Simulation summary

Calculations on NiPt₄Au in P4/mmm with r2SCAN yield a logarithmic volume derivative of the magnetic moment of 0.48 and a B of 234 GPa.
With r2SCAN, we obtain for DyAgPb in P6₃mc a C11 of 131 GPa, a C12 of 69.2 GPa, a C13 of 38.0 GPa, a C33 of 108 GPa and a C44 of 45.4 GPa.
With r2SCAN, we obtain for Ni₃Cu in Pm3̄m a Ni 3d partial density of states at the Fermi level per eV per Ni atom of 0.90 and a Cu 3d partial density of states at the Fermi level per eV per Cu atom of 0.23.
With r2SCAN, we obtain for Ca2Rh4AuSb3 in P-4m2 a lightness (L*) of 76, a CIE a* of 0.00, a b* of 2 and a CIELAB chroma of 2.
With r2SCAN, we obtain for Sr₃Pd₇B₂ in R3̄m a computed energy band gap of 0.00 eV.
Calculations on Mn₃TiO₈ in P6₃mc with r²SCAN + SOC yield a MAE per unit volume of 0.19 MJ/m³, a magnetic anisotropy energy (MAE) of 0.049 meV per magnetic atom and a spin magnetization of 0.84 T.
Calculations on Ba₂Pd₃P in Pmm2 with r2SCAN yield an unscreened intraband plasma energy of 3.14 eV, a lowest unscreened intraband plasma energy over electric-field directions of 1.10 eV, a position of the lowest plasmon resonance of 9.50 eV, an αs (opaque sample) of 52 %, a visible transmittance T_vis at a film thickness of 10 nm of 38 % and a width of the energy range where the principal components of Re ε differ in sign of 0.00 eV.
With r2SCAN, we obtain for Rb3HfF7 in Cm a main component Vzz of the EFG tensor at Hf of -3.45 ×10²¹ V/m², a ηQ(Hf) of 0.54, an absolute value of the nuclear quadrupole coupling constant of hafnium of 281 MHz and a highest-frequency Hf NQR line of 58.4 MHz.
With r2SCAN, we obtain for SrGaO₂Cl in C2/m an absolute value of the nuclear quadrupole coupling constant of gallium of 36.5 MHz, a highest-frequency Ga NQR line of 18.2 MHz, a main component Vzz of the EFG tensor at Cl of 1.14 ×10²¹ V/m², a ηQ(Cl) of 0.85, an absolute value of the nuclear quadrupole coupling constant of chlorine of 2.26 MHz and a highest-frequency Cl NQR line of 1.26 MHz.
Calculations on SrHgPaCl₆ in P3̄1c with r²SCAN+rVV10 yield a mean Bader effective charge QB of Sr of 1.64 e, a mean Bader effective charge QB of Hg of 0.03 e, a mean Bader effective charge QB of Pa of 2.49 e and a mean Bader effective charge QB of Cl of -0.70 e.
With r²SCAN+rVV10 shifted to the HSE06 gap, we obtain for OsCl₂F₂ in Cmmm a direct-transition absorption onset at α = 1 × 10⁴ cm⁻¹ of 2.83 eV, a computed energy difference ΔE (absorption onset minus band gap) of 0.19 eV, a direct-transition absorption onset at α = 10 × 10⁴ cm⁻¹ of 3.11 eV, a direct absorption coefficient at 589 nm of 0.00 per μm and a maximum theoretical PV efficiency for a 0.5-micrometer-thick absorber (direct absorption only) of 6.0 %.
With r2SCAN, we obtain for YPd7 in Fm-3m a mean Y Bader volume of 12.6 Å^3 and a mean Pd Bader volume of 16.4 Å^3.
Calculations on Tb₅Ge₃C in P6₃/mcm with r2SCAN yield a spectral reflectance R(λ) at 450 nm of 41 %, a spectral reflectance R(λ) at 550 nm of 46 %, a spectral reflectance R(λ) at 633 nm of 41 % and a spectral reflectance R(λ) at 650 nm of 41 %.
With r2SCAN, we obtain for PdAgAu2 in P4/mmm a Drude plasma energy ħΩ_p of 7.10 eV, an rms electron group velocity at EF of 11.2 ×10⁵ m/s, an interconnect figure of merit ρλ of 11.1 ×10⁻¹⁶ Ω m², a smallest principal plasma frequency of 6.61 eV, a maximum plasma frequency of 7.34 eV and a best-axis ρλ of 10.7 ×10⁻¹⁶ Ω m².
Calculations on ZrPtZn2 in Cmcm with r2SCAN yield an imaginary part of the interband dielectric function at 3 eV of 13 and an imaginary part of the interband dielectric function at 5 eV of 8.5.
With r²SCAN+rVV10, we obtain for C5H11Cl3GaN in P-1 a N 2p orbital occupancy per atom of 3.7, a mean energy of the filled nitrogen 2p states measured from the valence band edge of -4.78 eV, a H 1s orbital occupancy per atom of 0.7, a mean energy of the filled hydrogen 1s states measured from the valence band edge of -3.68 eV, a Ga 4s orbital occupancy per atom of 0.8 and a mean energy of the filled gallium 4s states measured from the valence band edge of -7.14 eV.